Calculated properties

HSE06+D3(BJ) predicts that interstitially incorporated O close to where an amorphous HfO2 film meets a single layer of WSe2 (0.2 Å into the monolayer WSe2 from interface 1, bonded to 1 Hf + 1 Se at charge 0, bonded to 3 Hf at charge -2, Fermi level at the VBM of monolayer WSe2, against O2 molecules) (remark: one site in one model; the defect moves or rebonds away from this site; not converged with the cell's size; its depth differs with its charge; not checked against measurements) has a formation energy (charge -2) of -1.00 eV.
RPBE//rev-vdW-DF2 predicts that PO on Rh(100) (remark: the same calculation in rev-vdW-DF2 missed its lab check) has a formation energy (against H2O(g), PH3(g) and H2(g)) of -2.17 eV.